compound & space group & functional & formation energy [eV per atom] \\
\hline
Cu2MnTe2 & R-3m & r2SCAN+rVV10 & -0.22 \\